First-principles data

We ran hybrid DFT (HSE06) on the (100) surface of RuCu5 in C2/m (11.5 Å film) and found that its electronic density of states near the Fermi level (within about 0.2 eV) is 0.274 states/eV per atom.

We ran DFT (LDA) on the (10-11) surface of Ni3Si4 in R-3m, rhombohedral (t_film = 9.3 Å) and found that its electronic density of states near the Fermi level (within about 0.2 eV) is 0.426 states/eV per atom.